DFT results

Within LDA, a neutral indium monovacancy (site 2 of 2) in RbYIn2I6 (space group R3) (vs. pure elements, 30 atoms/cell) (remark: doubtful: it includes the strain energy of another functional's geometry) is found to have a defect formation energy of 1.11 eV. Ba2AuO2F (space group R-3m) was studied in SevenNet-0+D3(BJ) (machine-learned potential), where its compression modulus equals 48 GPa. Sc4RhPd2Ag (space group R-3m) was studied in r²SCAN, where its volume equals 18.0 Å^3/atom. Aluminum replacing silicon in cerium disilicide (space group I41/amd) (1/20 substitution) was studied in PET-OMat-S (machine-learned potential), where its substitutional energy equals 0.26 eV. Within PBEsol, the MnCo (10-10) surface (space group P-3m1) (10.6 Å thick film) (remark: doubtful) is found to have an average DOS within approximately ±0.2 eV of the Fermi level of 1.426 states/eV per atom, a spin polarisation of the electronic states near the Fermi level of -3.16 % and a largest local magnetic moment (spin contribution) of 2.043 μB. the BaRhPt2Ga4 (10-10) surface (space group R-3m) (4.9 Å thick film) was studied in HISS, where its average DOS within approximately ±0.2 eV of the Fermi level equals 0.347 states/eV per atom. Lanthanum replacing scandium (site 2 of 2) in yttrium scandate (space group R3) (1/8 substitution) was studied in PBEsol, where its substitutional energy equals 0.22 eV. Arsenic replacing oxygen (site 1 of 4) in CaGe2O5 (space group Pbam) (1/20 substitution) was studied in r²SCAN0 (remark: doubtful), where its computed maximum gap around the Fermi energy equals 2.066 eV. hafnium(IV) nitride (space group Pnma) was studied in LDA (remark: doubtful: it includes the strain energy of another functional's geometry), where its enthalpy of formation equals -2.04 eV per atom. Within PBEsol, AuAlSeS (space group Cm) is found to have an enthalpy of formation of -0.62 eV per atom. Arsenic replacing selenium (next to 3 Nb) in NbMo3S4Se4 (space group P-6m2) (1/16 substitution) was studied in HSE06+D3(BJ), where its average DOS within approximately ±0.4 eV of the Fermi level equals 0.161 states/eV per atom. Within r²SCAN+D3(BJ), niobium ditelluride (space group P63/mmc) is found to have a unit-cell edge length a of 3.693 Å, a lattice constant c of 26.94 Å, a ρ of 7.266 g/cm3, a mean nearest-neighbour distance of 2.795 Å and a mean layer spacing of 6.735 Å. When NbTe2 (C2/m) is measured, the density is 7.6 g/cm³.